DFT results

G0W0@r2SCAN (with r2SCAN's spin-orbit coupling added) gives the lithium bismuth selenide LiBiSe<sub>2</sub> [C2/c, monoclinic] a minimum vertical band gap from one-shot GW with spin-orbit coupling of 0.92 eV and a calculated difference between the direct and fundamental band gaps (G0W0+SOC) of 0.08 eV.
G0W0@r2SCAN (with r2SCAN's spin-orbit coupling added) gives CdSe2 [Pbca] a minimum vertical band gap from one-shot GW with spin-orbit coupling of 1.60 eV and a calculated difference between the direct and fundamental band gaps (G0W0+SOC) of 0.13 eV.
G0W0@r2SCAN (with r2SCAN's spin-orbit coupling added) gives Mg2RuCl6 [R-3, no. 148] a minimum vertical band gap from one-shot GW with spin-orbit coupling of 4.19 eV and a calculated difference between the direct and fundamental band gaps (G0W0+SOC) of 0.00 eV.
G0W0@r2SCAN gives Na2TiN2 [C2/c] a minimum vertical band gap from one-shot GW with spin-orbit coupling of 3.56 eV and a calculated difference between the direct and fundamental band gaps (G0W0+SOC) of 0.24 eV.
G0W0@r2SCAN (with r2SCAN's spin-orbit coupling added) gives the indium gallium oxide InGaO<sub>3</sub> [Pna2<sub>1</sub>, orthorhombic] a minimum vertical band gap from one-shot GW with spin-orbit coupling of 3.80 eV and a calculated difference between the direct and fundamental band gaps (G0W0+SOC) of 0.00 eV.
G0W0@r2SCAN (with r2SCAN's spin-orbit coupling added) gives the strontium bismuth oxide Sr<sub>9</sub>Bi<sub>4</sub>O<sub>3</sub> [I4mm, tetragonal] a minimum vertical band gap from one-shot GW with spin-orbit coupling of 1.10 eV and a calculated difference between the direct and fundamental band gaps (G0W0+SOC) of 0.01 eV.
G0W0@r2SCAN (with r2SCAN's spin-orbit coupling added) predicts that Cs4Ca3I10 [I4/mmm] has a minimum vertical band gap from one-shot GW with spin-orbit coupling of 6.07 eV and a calculated difference between the direct and fundamental band gaps (G0W0+SOC) of 0.15 eV.
G0W0@r2SCAN (with r2SCAN's spin-orbit coupling added) gives GaAlO3 [Pna21] a minimum vertical band gap from one-shot GW with spin-orbit coupling of 6.52 eV and a calculated difference between the direct and fundamental band gaps (G0W0+SOC) of 0.00 eV.
G0W0@r2SCAN (with r2SCAN's spin-orbit coupling added) predicts that the barium lutetium gallium oxide Ba<sub>2</sub>LuGa<sub>3</sub>O<sub>8</sub> [P4/mmm, tetragonal] has a minimum vertical band gap from one-shot GW with spin-orbit coupling of 3.07 eV and a calculated difference between the direct and fundamental band gaps (G0W0+SOC) of 0.66 eV.
G0W0@r2SCAN gives 1T-Sc<sub>2</sub>CCl<sub>2</sub> [P-3m1, trigonal] a minimum vertical band gap from one-shot GW with spin-orbit coupling of 2.28 eV and a calculated difference between the direct and fundamental band gaps (G0W0+SOC) of 0.27 eV.
G0W0@r2SCAN (with r2SCAN's spin-orbit coupling added) gives anti-K2NiF4-type Sr<sub>4</sub>Sb<sub>2</sub>O a minimum vertical band gap from one-shot GW with spin-orbit coupling of 2.05 eV and a calculated difference between the direct and fundamental band gaps (G0W0+SOC) of 0.15 eV.
G0W0@r2SCAN predicts that the potassium magnesium phosphide KMgP [P4/nmm, tetragonal] has a minimum vertical band gap from one-shot GW with spin-orbit coupling of 2.97 eV and a calculated difference between the direct and fundamental band gaps (G0W0+SOC) of 0.04 eV.
G0W0@r2SCAN (with r2SCAN's spin-orbit coupling added) predicts that the strontium beryllium bismuth hydride SrBeBiH [P3m1, trigonal] has a minimum vertical band gap from one-shot GW with spin-orbit coupling of 2.29 eV and a calculated difference between the direct and fundamental band gaps (G0W0+SOC) of 0.63 eV.
G0W0@r2SCAN (with r2SCAN's spin-orbit coupling added) predicts that KNbSi<sub>3</sub>O<sub>9</sub> [P-6c2, hexagonal] has a minimum vertical band gap from one-shot GW with spin-orbit coupling of 6.38 eV and a calculated difference between the direct and fundamental band gaps (G0W0+SOC) of 0.00 eV.
G0W0@r2SCAN (with r2SCAN's spin-orbit coupling added) predicts that the beryllium telluride BeTe [P6<sub>3</sub>mc, hexagonal] has a minimum vertical band gap from one-shot GW with spin-orbit coupling of 3.91 eV and a calculated difference between the direct and fundamental band gaps (G0W0+SOC) of 0.77 eV.
G0W0@r2SCAN (with r2SCAN's spin-orbit coupling added) predicts that RuW2Se4 [P-1] has a minimum vertical band gap from one-shot GW with spin-orbit coupling of 1.03 eV and a calculated difference between the direct and fundamental band gaps (G0W0+SOC) of 0.09 eV.
G0W0@r2SCAN (with r2SCAN's spin-orbit coupling added) gives ordered AlSb<sub>0.5</sub>As<sub>0.5</sub> [Pmm2, orthorhombic] a minimum vertical band gap from one-shot GW with spin-orbit coupling of 1.30 eV and a calculated difference between the direct and fundamental band gaps (G0W0+SOC) of 0.00 eV.
G0W0@r2SCAN (with r2SCAN's spin-orbit coupling added) gives As<sub>2</sub>Se<sub>3</sub> [C2/m, monoclinic] a minimum vertical band gap from one-shot GW with spin-orbit coupling of 1.08 eV and a calculated difference between the direct and fundamental band gaps (G0W0+SOC) of 0.03 eV.
G0W0@r2SCAN (with r2SCAN's spin-orbit coupling added) gives Rb<sub>2</sub>TlSbO<sub>3</sub> [P2<sub>1</sub>3, cubic] a minimum vertical band gap from one-shot GW with spin-orbit coupling of 3.26 eV and a calculated difference between the direct and fundamental band gaps (G0W0+SOC) of 0.00 eV.
G0W0@r2SCAN (with r2SCAN's spin-orbit coupling added) predicts that the cesium lithium oxide CsLiO [R-3m, rhombohedral] has a minimum vertical band gap from one-shot GW with spin-orbit coupling of 3.44 eV and a calculated difference between the direct and fundamental band gaps (G0W0+SOC) of 0.06 eV.
G0W0@r2SCAN (with r2SCAN's spin-orbit coupling added) gives SbAsPCl<sub>13</sub> [Cmc2<sub>1</sub>, orthorhombic] a minimum vertical band gap from one-shot GW with spin-orbit coupling of 4.61 eV and a calculated difference between the direct and fundamental band gaps (G0W0+SOC) of 0.10 eV.
G0W0@r2SCAN (with r2SCAN's spin-orbit coupling added) gives the strontium bismuth oxide Sr<sub>2</sub>Bi<sub>2</sub>O<sub>7</sub> [Imma, orthorhombic] a minimum vertical band gap from one-shot GW with spin-orbit coupling of 2.12 eV and a calculated difference between the direct and fundamental band gaps (G0W0+SOC) of 0.16 eV.
G0W0@r2SCAN (with r2SCAN's spin-orbit coupling added) predicts that CsBa<sub>2</sub>AgHg<sub>2</sub>Te<sub>2</sub>Se<sub>2</sub>F<sub>2</sub> [Cm, monoclinic] has a minimum vertical band gap from one-shot GW with spin-orbit coupling of 2.27 eV and a calculated difference between the direct and fundamental band gaps (G0W0+SOC) of 0.02 eV.
G0W0@r2SCAN (with r2SCAN's spin-orbit coupling added) gives Be<sub>2</sub>Ge<sub>2</sub>AsP<sub>3</sub> [Pc, monoclinic] a minimum vertical band gap from one-shot GW with spin-orbit coupling of 1.95 eV and a calculated difference between the direct and fundamental band gaps (G0W0+SOC) of 0.32 eV.
G0W0@r2SCAN (with r2SCAN's spin-orbit coupling added) gives Cd5Be2O7 [Cc] a minimum vertical band gap from one-shot GW with spin-orbit coupling of 2.33 eV and a calculated difference between the direct and fundamental band gaps (G0W0+SOC) of 0.00 eV.
G0W0@r2SCAN (with r2SCAN's spin-orbit coupling added) predicts that ordered Mg<sub>0.5</sub>Cd<sub>0.5</sub>S [Pna2<sub>1</sub>, orthorhombic] has a minimum vertical band gap from one-shot GW with spin-orbit coupling of 3.94 eV and a calculated difference between the direct and fundamental band gaps (G0W0+SOC) of 0.00 eV.
G0W0@r2SCAN (with r2SCAN's spin-orbit coupling added) predicts that the calcium aluminum telluride CaAl<sub>2</sub>Te<sub>4</sub> [I422, tetragonal] has a minimum vertical band gap from one-shot GW with spin-orbit coupling of 2.68 eV and a calculated difference between the direct and fundamental band gaps (G0W0+SOC) of 0.28 eV.
G0W0@r2SCAN (with r2SCAN's spin-orbit coupling added) predicts that the sodium scandium telluride NaScTe<sub>2</sub> [R-3m, rhombohedral] has a minimum vertical band gap from one-shot GW with spin-orbit coupling of 2.31 eV and a calculated difference between the direct and fundamental band gaps (G0W0+SOC) of 0.66 eV.
G0W0@r2SCAN (with r2SCAN's spin-orbit coupling added) predicts that In2MoO6 [P42/mnm] has a minimum vertical band gap from one-shot GW with spin-orbit coupling of 2.40 eV and a calculated difference between the direct and fundamental band gaps (G0W0+SOC) of 0.00 eV.
G0W0@r2SCAN (with r2SCAN's spin-orbit coupling added) gives InAlO3 [R32] a minimum vertical band gap from one-shot GW with spin-orbit coupling of 5.29 eV and a calculated difference between the direct and fundamental band gaps (G0W0+SOC) of 0.31 eV.
G0W0@r2SCAN (with r2SCAN's spin-orbit coupling added) gives MgTl<sub>2</sub>SiP<sub>4</sub> [I-42m, tetragonal] a minimum vertical band gap from one-shot GW with spin-orbit coupling of 1.29 eV and a calculated difference between the direct and fundamental band gaps (G0W0+SOC) of 0.00 eV.
G0W0@r2SCAN (with r2SCAN's spin-orbit coupling added) gives Ba2MgHgP2F2 [P-4m2] a minimum vertical band gap from one-shot GW with spin-orbit coupling of 1.97 eV and a calculated difference between the direct and fundamental band gaps (G0W0+SOC) of 0.00 eV.